DFT results

With r2SCAN+rVV10, we obtain for adsorbed SiH4 on a bare monoclinic HfO2 (001) surface (non-dissociative adsorption, θ = 0.95 nm⁻²) (remark: not checked against measurements; the surface is metastable, as it has a lower form; at best metastable, as a reacted form is lower in r2SCAN+rVV10; a bond of the surface opens) a ΔE_ads (negative means binding) of -1.62 eV.
Calculations on BuOH adsorbed on bare monoclinic WO3(001) (non-dissociative adsorption, θ = 0.92 nm⁻²) with r2SCAN+rVV10 yield a ΔE_ads (negative means binding) of -1.55 eV.
With RPBE-D3//r2SCAN+rVV10, we obtain for atomic N adsorbed on Si(111), with one CH3 on each top Si atom (coverage 0.87 per nm²) (remark: not checked against measurements; a bond of the surface opens) a ΔE_ads (negative means binding) of -3.67 eV and an Ead referenced to 0.5 N2 of 1.39 eV.
Calculations on MoBr4 bound to the silicon-terminated (10-11) face of hexagonal-phase MoSi2 with rev-vdW-DF2 (remark: this method missed its lab check; the surface itself rearranges) yield a binding energy to the surface (negative if bound) of -3.29 eV and an E_form (ref. Mo(s), HBr(g), H2(g)) of -4.11 eV.
Calculations on SiBr4 adsorbed on bare Ru(0001) (coverage 0.99 per nm², intact) with r2SCAN+rVV10 (remark: this method missed its lab check; at best metastable, as a reacted form is lower in r2SCAN+rVV10) yield a ΔE_ads (negative means binding) of -1.36 eV.
With RPBE//rev-vdW-DF2, we obtain for CO adsorbed on Al/Ni-terminated NiAl(110) precovered with 5.3 Al(CH3) per nm² (0.94 nm² cell) (remark: the same calculation in rev-vdW-DF2 missed its lab check on clean surfaces) a binding energy to the surface (negative if bound) of -0.85 eV and an E_ads − E_ads(clean surface), positive if weaker of 0.08 eV.
With RPBE//rev-vdW-DF2, we obtain for MoF6 on NH-precovered Mo(110) (5.3 NH/nm²) (periodic surface cell of 1.12 square nanometres) (remark: the same calculation in rev-vdW-DF2 missed its lab check on clean surfaces; the layer rearranges into a higher form than its reference, and a lower one may exist) a binding energy to the surface (negative if bound) of -1.60 eV and an E_ads − E_ads(clean surface), positive if weaker of -0.14 eV.
Calculations on SiPh(OMe)3 adsorbed on bare TiN(100) (coverage 0.56 per nm², intact) with rev-vdW-DF2 (remark: the same calculation in r2SCAN+rVV10 missed its lab check) yield a ΔE_ads (negative means binding) of -1.52 eV.
With r2SCAN+rVV10, we obtain for SiH2Cl2(ads) on Si0.5Ge0.5(100)-(2×1)-H, with two H per dimer, one on each atom (non-dissociative adsorption, θ = 0.82 nm⁻²) (remark: not checked against measurements; one random arrangement of the alloy) a ΔE_ads (negative means binding) of -0.30 eV.
Calculations on CF/Ge(100)-p(2×2), clean surface with buckled dimers (non-dissociative adsorption, θ = 0.78 nm⁻²) with rev-vdW-DF2//r2SCAN+rVV10 (remark: the same calculation in r2SCAN+rVV10 missed its lab check; at best metastable, as a reacted form is lower in r2SCAN+rVV10) yield a ΔE_ads (negative means binding) of -2.58 eV.
Calculations on CO on the (111) face of fluorinated bixbyite In2O3 with 3.4 bridging F/nm² (non-dissociative adsorption, θ = 0.56 nm⁻²) with r2SCAN+rVV10 (remark: not checked against measurements; a bond of the surface opens) yield a ΔE_ads (negative means binding) of -0.52 eV.
Calculations on HNEt2 adsorbed on hydroxylated monoclinic ZrO2(-111), with 4.5 bridging OH per nm² (non-dissociative adsorption, θ = 0.75 nm⁻²) with RPBE-D3//r2SCAN+rVV10 (remark: not checked against measurements) yield a ΔE_ads (negative means binding) of -1.22 eV.
With RPBE-D3//r2SCAN+rVV10, we obtain for CF3I on the hydroxylated (0001) face of alpha-phase Al2O3 bearing 15.3 bridging OH nm⁻² (non-dissociative adsorption, θ = 0.73 nm⁻²) (remark: not checked against measurements) a ΔE_ads (negative means binding) of -0.57 eV.
With rev-vdW-DF2, we obtain for the CH(CH2CH3)CH2CH2CH2CH2 ring adsorbed on Al/Co-terminated CoAl(110) (remark: this method missed its lab check) a binding energy to the surface (negative if bound) of -0.73 eV and a ΔEf [CH4(g)/H2(g) reference] of 3.91 eV.
With r2SCAN+rVV10, we obtain for Ta(NMe2)5 adsorbed on α-cristobalite SiO2(101) with 4.9 Si-CH3 per nm² (non-dissociative adsorption, θ = 0.61 nm⁻²) (remark: not checked against measurements) a ΔE_ads (negative means binding) of -0.62 eV.
With RPBE-D3//r2SCAN+rVV10, we obtain for adsorbed Cr(CO)6 on β-Si3N4(0001) with surface densities of 6.0 nm⁻² NH2 and 6.0 nm⁻² NH (non-dissociative adsorption, θ = 0.67 nm⁻²) (remark: not checked against measurements) a ΔE_ads (negative means binding) of -0.43 eV.
Calculations on C2H2 on the Si-terminated (111) surface of C54-phase TiSi2 with r2SCAN+rVV10//rev-vdW-DF2 (remark: the same calculation in rev-vdW-DF2 missed its lab check) yield a binding energy to the surface (negative if bound) of -2.61 eV and a ΔEf [CH4(g)/H2(g) reference] of 2.30 eV.
Calculations on NiCp2 adsorbed on hydroxylated anatase TiO2(001), with 4.7 terminal OH per nm² (non-dissociative adsorption, θ = 0.78 nm⁻²) with HSE06-D3//r2SCAN+rVV10 (remark: not checked against measurements; the gap nearly closes, so it's sensitive to the cell and method; the real surface's reconstruction is left out) yield a ΔE_ads (negative means binding) of -0.73 eV.
With optB88-vdW//rev-vdW-DF2, we obtain for HF adsorbed on the Rh (211) facet (remark: the same calculation in rev-vdW-DF2 missed its lab check) a binding energy to the surface (negative if bound) of -0.35 eV.
With RPBE//rev-vdW-DF2, we obtain for SiH2F2 adsorbed on Si-terminated t-WSi2(112) (remark: the same calculation in rev-vdW-DF2 missed its lab check) a binding energy to the surface (negative if bound) of 0.09 eV and a ΔEf (vs. HF(g), SiH4(g), H2(g)) of -2.13 eV.
With rev-vdW-DF2, we obtain for MeCpH adsorbed on Ir(211) (MeCpH: 1-methylcyclopentadiene) (remark: this method missed its lab check) a binding energy to the surface (negative if bound) of -3.40 eV and a ΔEf [CH4(g)/H2(g) reference] of 3.07 eV.
With RPBE-D3//r2SCAN+rVV10, we obtain for HF adsorbed on fluorinated hexagonal La2O3(0001), with 15.0 F per nm² (non-dissociative adsorption, θ = 0.83 nm⁻²) (remark: not checked against measurements; one of several forms of this termination; the surface is metastable, as it has a lower form) a ΔE_ads (negative means binding) of -0.40 eV.
With vdW-DF2, we obtain for O2 on NH-terminated θ-TaN(0001), a complete NH layer occupying the next N sites (non-dissociative adsorption, θ = 1.12 nm⁻²) (remark: not checked against measurements; an idealized termination) a ΔE_ads (negative means binding) of -0.47 eV.
Calculations on BuNH2 adsorbed on 4H-SiC(0001), with one OH on each top Si atom (non-dissociative adsorption, θ = 1.02 nm⁻²) with HSE06-D3//r2SCAN+rVV10 (remark: not checked against measurements; an idealized termination) yield a ΔE_ads (negative means binding) of -0.73 eV.